Relaxed structures from a DFT study of SiF2I2 adsorbed on Ni/Si-terminated NiSi(010) (axes b < a < c)

They can include metastable forms and reference structures, such as a clean host or a free molecule. Learned potentials proposed many of the starting structures, and made any amorphous part.

A slab (F2I2Ni40Si41), relaxed in rev-vdW-DF2 with the first 32 atoms held:
85
Lattice="11.2008 0 0 -5.6004 10.3126 0 0 0 25" pbc="T T F"
Ni 1.742 0.04 6
Ni 7.342 0.04 6
Si -0.473 0.931 6
Si 5.128 0.931 6
Ni 1.058 2.618 6
Ni 6.659 2.618 6
Si 3.273 3.509 6
Si 8.873 3.509 6
Ni 1.742 5.196 6
Ni 7.343 5.196 6
Si -0.473 6.087 6
Si 5.128 6.087 6
Ni 1.058 7.774 6
Ni 6.659 7.774 6
Si -2.328 8.666 6
Si 3.273 8.666 6
Si 2.328 1.647 7.682
Si 7.928 1.647 7.682
Ni -1.058 2.538 7.682
Ni 4.542 2.538 7.682
Si 0.473 4.225 7.682
Si 6.073 4.225 7.682
Ni -1.742 5.117 7.682
Ni 3.858 5.117 7.682
Si -3.273 6.803 7.682
Si 2.328 6.803 7.682
Ni -1.058 7.695 7.682
Ni 4.542 7.695 7.682
Si 0.473 9.382 7.682
Si 6.073 9.382 7.682
Ni -1.742 10.273 7.682
Ni 3.858 10.273 7.682
Si 5.145 0.934 9.338
Si -0.458 0.958 9.346
Ni 6.665 2.631 9.344
Si 3.255 3.527 9.344
Ni 7.349 5.202 9.344
Si -0.444 6.08 9.344
Si -2.349 8.683 9.336
Ni 7.349 0.048 9.35
Ni 1.739 0.062 9.372
Ni 1.06 2.644 9.364
Si 8.873 3.506 9.352
Ni 1.745 5.204 9.365
Si 5.131 6.095 9.353
Ni 1.062 7.783 9.365
Ni 6.651 7.785 9.355
Si 3.263 8.656 9.353
Si 7.924 1.654 11.044
Ni 4.532 2.548 10.97
Si 6.087 4.214 11.029
Ni -1.716 5.111 10.995
Ni 3.878 5.126 11.044
Si -3.25 6.788 11.023
Ni -1.069 7.707 10.977
Si 0.455 9.396 11.027
Si 6.052 9.356 11.03
Ni -1.729 10.296 11.018
Ni 3.858 10.285 10.986
Si 2.316 1.669 11.076
Ni -1.062 2.548 11.06
Si 0.508 4.2 11.115
Si 2.312 6.767 11.072
Ni 4.508 7.689 11.055
Ni 1.743 0.046 12.553
Ni 7.312 0.092 12.581
Si -0.395 0.87 12.621
Ni 6.645 2.66 12.594
Si 3.252 3.487 12.643
Ni 7.37 5.225 12.578
Si -0.46 6.096 12.635
Si 5.255 6.058 12.645
Ni 1.028 7.828 12.57
Ni 6.687 7.801 12.568
Si -2.383 8.632 12.648
Si 3.174 8.691 12.649
Si 5.173 0.934 12.671
Ni 1.095 2.635 12.74
Si 8.79 3.479 12.683
Ni 1.718 5.237 12.711
I 2.365 6.225 15.253
I 0.564 2.612 15.518
F 3.712 3.352 16.375
Si 2.298 4.075 16.485
F 2.013 4.317 18.034

A slab (F2I2Ni40Si41), relaxed in rev-vdW-DF2 with the first 32 atoms held:
85
Lattice="11.2008 0 0 -5.6004 10.3126 0 0 0 25" pbc="T T F"
Ni 1.742 0.04 6
Ni 7.342 0.04 6
Si -0.473 0.931 6
Si 5.128 0.931 6
Ni 1.058 2.618 6
Ni 6.659 2.618 6
Si 3.273 3.509 6
Si 8.873 3.509 6
Ni 1.742 5.196 6
Ni 7.343 5.196 6
Si -0.473 6.087 6
Si 5.128 6.087 6
Ni 1.058 7.774 6
Ni 6.659 7.774 6
Si -2.328 8.666 6
Si 3.273 8.666 6
Si 2.328 1.647 7.682
Si 7.928 1.647 7.682
Ni -1.058 2.538 7.682
Ni 4.542 2.538 7.682
Si 0.473 4.225 7.682
Si 6.073 4.225 7.682
Ni -1.742 5.117 7.682
Ni 3.858 5.117 7.682
Si -3.273 6.803 7.682
Si 2.328 6.803 7.682
Ni -1.058 7.695 7.682
Ni 4.542 7.695 7.682
Si 0.473 9.382 7.682
Si 6.073 9.382 7.682
Ni -1.742 10.273 7.682
Ni 3.858 10.273 7.682
Ni 1.74 0.049 9.344
Si 5.15 0.949 9.343
Ni 1.055 2.627 9.347
Si 8.852 3.503 9.349
Si -0.45 6.105 9.338
Si 5.146 6.077 9.346
Ni 6.657 7.787 9.348
Si -2.341 8.668 9.34
Si 3.26 8.693 9.343
Ni 7.345 0.063 9.363
Si -0.471 0.929 9.353
Ni 6.662 2.63 9.366
Si 3.271 3.515 9.352
Ni 1.751 5.202 9.356
Ni 7.345 5.2 9.366
Ni 1.063 7.8 9.37
Si 2.318 1.633 11.031
Ni -1.083 2.53 11.004
Ni 4.525 2.543 11.041
Si 0.451 4.21 11.025
Ni -1.731 5.136 10.986
Ni 3.892 5.116 11.043
Si -3.261 6.82 11.031
Si 2.35 6.782 11.028
Ni -1.071 7.714 11.024
Ni 4.545 7.704 10.975
Si 6.078 9.385 11.039
Ni -1.729 10.283 10.972
Si 7.894 1.62 11.119
Si 6.084 4.192 11.068
Si 0.487 9.398 11.072
Ni 3.865 10.283 11.06
Ni 1.757 0.075 12.593
Si 5.155 0.905 12.639
Ni 1.036 2.648 12.578
Si 3.15 3.483 12.643
Si 8.845 3.522 12.632
Ni 1.72 5.223 12.566
Ni 7.358 5.251 12.57
Si -0.411 6.061 12.646
Si 5.21 6.12 12.649
Ni 1.064 7.784 12.557
Ni 6.681 7.83 12.586
Si 3.208 8.593 12.63
Ni 7.31 0.05 12.733
Si -0.385 0.901 12.677
Ni 6.674 2.662 12.71
Si -2.377 8.66 12.679
I 6.027 3.635 15.258
I 7.899 0.066 15.517
F 4.741 0.739 16.391
Si 6.14 1.492 16.498
F 6.423 1.738 18.046

A slab (F2I2Ni40Si41), relaxed in rev-vdW-DF2 with the first 32 atoms held:
85
Lattice="11.2008 0 0 -5.6004 10.3126 0 0 0 25" pbc="T T F"
Ni 1.742 0.04 6
Ni 7.342 0.04 6
Si -0.473 0.931 6
Si 5.128 0.931 6
Ni 1.058 2.618 6
Ni 6.659 2.618 6
Si 3.273 3.509 6
Si 8.873 3.509 6
Ni 1.742 5.196 6
Ni 7.343 5.196 6
Si -0.473 6.087 6
Si 5.128 6.087 6
Ni 1.058 7.774 6
Ni 6.659 7.774 6
Si -2.328 8.666 6
Si 3.273 8.666 6
Si 2.328 1.647 7.682
Si 7.928 1.647 7.682
Ni -1.058 2.538 7.682
Ni 4.542 2.538 7.682
Si 0.473 4.225 7.682
Si 6.073 4.225 7.682
Ni -1.742 5.117 7.682
Ni 3.858 5.117 7.682
Si -3.273 6.803 7.682
Si 2.328 6.803 7.682
Ni -1.058 7.695 7.682
Ni 4.542 7.695 7.682
Si 0.473 9.382 7.682
Si 6.073 9.382 7.682
Ni -1.742 10.273 7.682
Ni 3.858 10.273 7.682
Ni 7.354 0.046 9.344
Si -0.447 0.94 9.339
Si 8.842 3.506 9.326
Ni 7.329 5.206 9.349
Si -0.433 6.097 9.322
Si -2.35 8.682 9.327
Ni 1.746 0.051 9.356
Si 5.13 0.947 9.355
Ni 1.077 2.644 9.398
Ni 6.647 2.632 9.364
Si 3.289 3.525 9.369
Ni 1.762 5.204 9.357
Si 5.119 6.088 9.366
Ni 1.073 7.786 9.365
Ni 6.644 7.785 9.35
Si 3.27 8.653 9.357
Ni -1.745 5.134 10.926
Si 7.963 1.644 11.019
Ni -1.069 2.554 10.981
Si -3.264 6.818 11.014
Ni -1.076 7.717 10.959
Si 0.475 9.383 11.021
Si 6.058 9.359 11.041
Ni -1.714 10.275 11.034
Ni 3.877 10.269 10.994
Si 2.333 1.603 11.056
Ni 4.52 2.554 11.08
Si 6.101 4.213 11.072
Si 0.44 4.294 11.062
Ni 3.893 5.129 11.104
Si 2.297 6.745 11.086
Ni 4.516 7.68 11.064
Ni 0.987 2.648 12.52
Ni 1.729 0.047 12.585
Ni 7.367 0.073 12.565
Si 5.259 0.905 12.639
Ni 6.723 2.639 12.579
Si 3.049 3.534 12.566
Ni 7.432 5.239 12.581
Ni 0.999 7.803 12.574
Ni 6.71 7.82 12.591
Si 3.165 8.654 12.636
Si -0.418 0.884 12.654
Si 8.857 3.477 12.661
Si -0.599 6.118 12.667
Si 5.304 6.082 12.664
Si -2.357 8.637 12.679
Ni 1.591 5.268 12.764
I 2.192 6.255 15.212
I 4.421 2.88 15.313
Si 2.788 4.259 16.592
F 1.483 3.394 16.884
F 3.383 4.703 18.003

A slab (F2I2Ni40Si41), relaxed in rev-vdW-DF2 with the first 32 atoms held:
85
Lattice="11.2008 0 0 -5.6004 10.3126 0 0 0 25" pbc="T T F"
Ni 1.742 0.04 6
Ni 7.342 0.04 6
Si -0.473 0.931 6
Si 5.128 0.931 6
Ni 1.058 2.618 6
Ni 6.659 2.618 6
Si 3.273 3.509 6
Si 8.873 3.509 6
Ni 1.742 5.196 6
Ni 7.343 5.196 6
Si -0.473 6.087 6
Si 5.128 6.087 6
Ni 1.058 7.774 6
Ni 6.659 7.774 6
Si -2.328 8.666 6
Si 3.273 8.666 6
Si 2.328 1.647 7.682
Si 7.928 1.647 7.682
Ni -1.058 2.538 7.682
Ni 4.542 2.538 7.682
Si 0.473 4.225 7.682
Si 6.073 4.225 7.682
Ni -1.742 5.117 7.682
Ni 3.858 5.117 7.682
Si -3.273 6.803 7.682
Si 2.328 6.803 7.682
Ni -1.058 7.695 7.682
Ni 4.542 7.695 7.682
Si 0.473 9.382 7.682
Si 6.073 9.382 7.682
Ni -1.742 10.273 7.682
Ni 3.858 10.273 7.682
Ni 1.74 0.05 9.345
Si 5.149 0.951 9.344
Ni 1.055 2.627 9.35
Ni 1.75 5.201 9.35
Si -0.451 6.101 9.338
Si 5.15 6.078 9.34
Ni 6.658 7.786 9.349
Si -2.341 8.667 9.339
Si 3.259 8.695 9.342
Ni 7.345 0.064 9.364
Si -0.474 0.932 9.359
Ni 6.664 2.63 9.368
Si 3.269 3.51 9.351
Si 8.855 3.504 9.352
Ni 7.346 5.2 9.367
Ni 1.06 7.8 9.366
Si 2.325 1.644 11.036
Ni -1.085 2.539 11.016
Ni 4.526 2.541 11.043
Si 0.463 4.211 11.031
Ni -1.725 5.134 10.996
Ni 3.884 5.116 11.018
Si -3.258 6.816 11.032
Si 2.342 6.777 11.023
Ni -1.071 7.71 11.022
Ni 4.542 7.702 10.967
Si 6.077 9.384 11.037
Ni -1.732 10.281 10.969
Si 7.893 1.621 11.12
Si 6.076 4.194 11.068
Si 0.483 9.393 11.066
Ni 3.868 10.284 11.071
Ni 1.762 0.075 12.585
Si 5.154 0.89 12.636
Ni 1.057 2.659 12.587
Si 8.82 3.525 12.636
Ni 1.727 5.226 12.577
Ni 7.346 5.255 12.566
Si 5.193 6.115 12.64
Ni 1.06 7.783 12.561
Ni 6.674 7.824 12.578
Si 3.197 8.585 12.611
Ni 7.308 0.046 12.72
Si -0.37 0.918 12.665
Ni 6.655 2.659 12.709
Si 3.181 3.497 12.672
Si -0.408 6.06 12.654
Si -2.382 8.653 12.679
I 5.832 3.413 15.344
I 2.334 10.295 15.501
F 9.005 3.045 16.337
Si 7.654 2.218 16.497
F 7.353 2.113 18.057
